DFT results

- double perovskite InNaCs2Br6: r2SCAN total magnetic moment per atom 0.0 Bohr magnetons per atom
- orthorhombic uranyl chloride (UO2Cl2) (space group Imma, orthorhombic): r2SCAN+U total magnetic moment per atom 0.0 Bohr magnetons per atom